[HSE06 hybrid DFT] orthorhombic intermetallic Mn₆Rh₅Pd (Cmmm): density of states within about 0.4 eV of the Fermi level = 0.489 states/eV per atom, spin polarisation near the Fermi level = 28.88 %, largest spin moment on one atom = 4.200 μB
[HSE06 hybrid DFT] TiWRu3Co3 (P4mm), Hf substituting for Ti, 1 in 4: density of states within about 0.4 eV of the Fermi level = 0.643 states/eV per atom
[DFT (PBEsol)] monoclinic Zr₆C₅O (C2/m): density of states within about 0.4 eV of the Fermi level = 0.231 states/eV per atom
[HSE06 hybrid DFT] tetragonal intermetallic Mg₅Ga₄Al₄ (I4/m): density of states within about 0.4 eV of the Fermi level = 0.312 states/eV per atom
[HSE06 hybrid DFT] monoclinic intermetallic BaAg₇Zn₅ (Cm), Au on the Ag site (next to 6 Ag, 2 Ba and 4 Zn), 1/14 substitution: density of states within about 0.4 eV of the Fermi level = 0.319 states/eV per atom
[r2SCAN meta-GGA] tetragonal nickel indium telluride (Ni₅InTe) (P4/mmm): density of states within about 0.4 eV of the Fermi level = 0.590 states/eV per atom
[DFT (PBEsol)] trigonal palladium tin fluoride (PdSnF₆) (P3̄1c) (remark: doubtful: the average over energy may be far from the value at the Fermi level itself, and can even change the other way): density of states within about 0.4 eV of the Fermi level = 0.595 states/eV per atom
[vdW-DF2] W2As3 (C2/m), Zn substituting for W (8-fold site), 1 in 12: density of states within about 0.4 eV of the Fermi level = 0.415 states/eV per atom
[TM] trigonal molybdenum chromium nitride (Mo₇CrN₈) (P3m1): density of states within about 0.4 eV of the Fermi level = 0.410 states/eV per atom
[r2SCAN meta-GGA] tetragonal platinum aluminum germanide (Pt₇AlGe₂) (I4/mmm), Sn on the Ge site, 1/6 substitution: density of states within about 0.4 eV of the Fermi level = 0.388 states/eV per atom
[DFT (PBEsol)] hexagonal intermetallic Mn₆Cu₅AuGa₆ (P6̄2m), pair in the far arrangement: density of states within about 0.4 eV of the Fermi level = 0.577 states/eV per atom, spin polarisation near the Fermi level = -31.25 %, net spin moment of the cell = 35.13 μB, largest spin moment on one atom = 3.000 μB, interaction energy of the pair (negative for attraction) = -0.038 eV
[HSE06 hybrid DFT] hexagonal NbMoCN (P6̄m2): density of states within about 0.4 eV of the Fermi level = 0.265 states/eV per atom